MACE-MPA-0 (machine-learned potential) gives a sheet of GeBi2Te4 (remark: without LO-TO splitting) a highest-frequency Γ mode without LO–TO splitting of 166 cm^-1.
DFT (LDA) predicts that Sn$_2$SSe in Pmn2$_1$ (at 1.5 GPa) (remark: without LO-TO splitting) has a highest-frequency Γ mode without LO–TO splitting of 250 cm^-1.
PET-MAD-S 1.6 (machine-learned potential) predicts that Rb2PbSnI6 in P4/mmm (remark: without LO-TO splitting) has a highest-frequency Γ mode without LO–TO splitting of 124 cm^-1.
DFT (PBEsol) predicts that rutile-type MgH$_2$ (remark: without LO-TO splitting) has a highest-frequency Γ mode without LO–TO splitting of 1485 cm^-1.
DFT (PBE) gives α-Co (remark: without LO-TO splitting) a highest-frequency Γ mode without LO–TO splitting of 233 cm^-1.
PBE+D3(BJ) gives melonite (NiTe$_2$) (-1.5% biaxial strain in the (10-10) plane) (remark: without LO-TO splitting) a highest-frequency Γ mode without LO–TO splitting of 227 cm^-1.
EAM (force field) gives FePd in P$\bar{6}$m2 (remark: without LO-TO splitting) a highest-frequency Γ mode without LO–TO splitting of 240 cm^-1.
DFT (PBEsol) predicts that AlCu in Pm$\bar{3}$m (on the lattice of NiAl) (remark: without LO-TO splitting) has a highest-frequency Γ mode without LO–TO splitting of 308 cm^-1.